{"compound": "Ba4AlSbO8", "space_group": "Cmmm", "method": "AFQMC on the volume (with the RPA's size correction)", "bulk modulus by AFQMC [GPa]": 111.3, "volume by AFQMC [Å³ per atom]": 15.22, "correction by AFQMC to the volume [%]": -0.8}
{"compound": "double perovskite Sr2NiWO6", "space_group": "I4/m, #87", "system": "start: r²SCAN", "method": "spin-polarised G₀W₀@r²SCAN (with r²SCAN+U's spin-orbit coupling added)", "band gap by G0W0 from r2SCAN with spin-orbit coupling [eV]": 3.70, "splitting of the conduction edge between the spins by G0W0 from r2SCAN with spin-orbit coupling [eV]": 0.00, "margin from the conduction edge up to the lowest empty d level by G0W0 from r2SCAN with spin-orbit coupling [eV]": 0.00}
{"compound": "MnRh4", "space_group": "I4/m", "method": "r²SCAN", "largest atomic moment [μB]": 3.74, "magnetisation [T]": 0.00, "size of the spin polarisation at Fermi level [%]": 0.00, "lead of parallel spins over the best other order [meV per magnetic atom]": -97}
{"compound": "Ti4Mn3Pt", "space_group": "Pmmm", "method": "PBEsol+DMFT at 600 K with a fixed double counting, paramagnetic", "paramagnet's gap by DMFT [eV]": 0.0, "mass enhancement by DMFT": 1.35, "electronic heat capacity coefficient γ by DMFT, per formula unit [mJ/(mol K²)]": 22.4, "largest instantaneous local moment along one axis by DMFT [μB]": 1.93, "paramagnet's largest lasting local moment along one axis by DMFT [μB]": 0.37}
{"compound": "Ti6AuIn", "space_group": "Pm-3, #200", "method": "anisotropic Eliashberg theory in PBEsol", "superconducting temperature by anisotropic Eliashberg theory [K]": 2.1}
{"compound": "Mg2Ge2As3P", "space_group": "C2, #5", "method": "r²SCAN", "density [g/cm³]": 3.89, "energy above competing phases [meV/atom]": 12, "cohesive energy [eV/atom]": 3.26}
{"compound": "CaIn2P2", "space_group": "P63/mmc, #194", "method": "r²SCAN+rVV10", "density [g/cm³]": 4.49, "energy above competing phases [meV/atom]": -68, "cohesive energy [eV/atom]": 3.69}
{"compound": "BeGeP2", "space_group": "I-42d", "system": "compare: mixture", "method": "RPBE", "volume in RPBE [Å³ per atom]": 18.16, "formation energy in RPBE [eV per atom]": -0.275}
{"compound": "Al(SeH)Se", "space_group": "Pca21, #29", "method": "r²SCAN", "volume [Å³ per atom]": 22.9}
{"compound": "chalcopyrite CdSnAs2", "method": "r²SCAN+rVV10", "shear modulus [GPa]": 25, "Young's modulus [GPa]": 66, "observed": "Young's modulus = 75.3 GPa"}
{"compound": "cubic antiperovskite K3OBr", "method": "r²SCAN", "volume [Å³ per atom]": 28.0}
{"compound": "HgZn2Te3", "space_group": "Cc, #9", "method": "G0W0 with spin-orbit coupling", "computed band gap [eV]": 1.28}
{"compound": "AuCu3-type ScIn3", "space_group": "Pm-3m", "method": "r²SCAN", "net moment [μB per atom]": 0.00}
{"compound": "Si2BP", "space_group": "Pmm2, #25", "method": "r²SCAN", "volume [Å³ per atom]": 15.6}
{"compound": "Hf3SnO8", "space_group": "P1, #1", "method": "r²SCAN", "volume [Å³ per atom]": 11.7}
{"compound": "ScGa3N4", "space_group": "Cm, #8", "method": "the RPA on the bulk modulus (on r²SCAN's orbitals)", "bulk modulus by the RPA [GPa]": 176.5}
{"compound": "(110) half-Heusler LiMgSb surface", "space_group": "F-43m, #216", "method": "r²SCAN", "ionization potential [eV]": 4.60}
{"compound": "CdAsP", "space_group": "C2, #5", "method": "r²SCAN+rVV10", "net moment [μB per atom]": 0.00}
{"compound": "CaAsP2", "space_group": "P-1, #2", "method": "r²SCAN", "net moment [μB per atom]": 0.00}
{"compound": "Ba3(PSe4)(PO4)", "space_group": "P-1", "method": "HSE06", "computed band gap [eV]": 2.34}
{"compound": "(10-11) Fe6Si2B surface", "space_group": "P-62m, #189", "method": "r²SCAN", "work function [eV]": 4.14}
{"compound": "NbNi15Sb4", "space_group": "C2/m", "system": "(100) surface, no spin", "method": "r²SCAN", "surface energy [J/m²]": 1.22}
{"compound": "KCo2Se3", "space_group": "Cmcm, #63", "method": "r²SCAN", "bulk modulus [GPa]": 21}
{"compound": "NiRh4Si2", "space_group": "R-3m", "method": "r²SCAN", "volume [Å³ per atom]": 13.3}